First-principles data

## GeSe2 with an amorphous structure, reaction Ge-Se + HCl → Ge-Cl + H-Se of one molecule with one Ge-Se bond, product of attack on a representative 2.38 Å Ge–Se bond, attacked Ge initially coordinated by 4 Se, leaving Se by 2 Ge at 80° to that bond
r2SCAN+rVV10 results
remark: a learned potential made the glass
internuclear distance r between the attacked germanium and the leaving selenium: 3.38 Å
r(Ge_attacked–Cl_molecule): 2.19 Å
distance d(Cl–H) between the molecule's Cl and the H being transferred: 4.58 Å
internuclear distance r from the migrating H to the leaving-group Se: 1.48 Å

## GeSe with an amorphous structure, reaction Ge-Se + HF → Ge-F + H-Se of one molecule with one Ge-Se bond, at one 2.37 Å bond picked as typical, with the attacked Ge bonded to 2 Se and 2 Ge, and the leaving Se to 2 Ge at an angle of 107° to the bond, with the molecule beside it, before it reacts
r2SCAN+rVV10 results
remark: a learned potential made the glass; other bonds change too
internuclear distance r between the attacked germanium and the leaving selenium: 2.38 Å
r(Ge_attacked–F_molecule): 5.13 Å
distance d(F–H) between the molecule's F and the H being transferred: 0.96 Å
internuclear distance r from the migrating H to the leaving-group Se: 2.15 Å